Computed values

According to LDA, Fe2NF (space group P-4m2, no. 115) (at 5 GPa) has a net moment of 0.73 μB/atom.
According to PBE+U, GdCrB4 (space group Pbam, no. 55) has a net moment of 0.00 μB/atom.
According to PBE, Li2Ni12As7 (space group P-6, no. 174) has a net moment of 0.00 μB/atom.
According to r2SCAN, RbMnSbO4 (space group Pnma) has a net moment of 0.00 μB/atom.
According to PBEsol, Hf3V2N5 (space group Immm, no. 71) (keeping the Hf3Zr2N5 lattice) (remark: doubtful) has a net moment of 0.28 μB/atom.
According to PBEsol, TiReS2Se2 (space group P-6m2, no. 187) (keeping the WReS2Se2 lattice) has a net moment of 0.00 μB/atom.
According to r2SCAN, RbMnVO4 (space group R-3, no. 148) has a net moment of 0.00 μB/atom.
According to r2SCAN+rVV10, Nb2Co2CuAg (space group Pmma) (+3% shear strain between [100] and [010]) has a net moment of 0.67 μB/atom.
According to vdW-DF-C09, BaMnAsBi (space group I4/mmm, no. 139) has a net moment of 0.00 μB/atom.
At the PBE+U level, Cs3Fe2ZnF9 (space group P6_3/mmc, no. 194) shows a net moment of 0.00 μB/atom.
At the PBE level, Ni3Cu4 (space group C2/m, no. 12) (uniaxial strain ∥ [010]: +1%) shows a net moment of 0.04 μB/atom.
At the PBE+U level, Cs2Rb2Mn2O5 (space group C2/c, no. 15) shows a net moment of 0.73 μB/atom.